Calculated properties

* monoclinic HfO2, H_{i}–Si_{Hf} center, total magnetic moment 0 μB for q = +1 and 1 μB for q = 0: HSE06 (remark: one charge is never the lowest (negative U); from an extrapolated curve; such values missed their lab check) reorganisation energy λ for q = 0, starting at the q = +1 equilibrium geometry 2.31 eV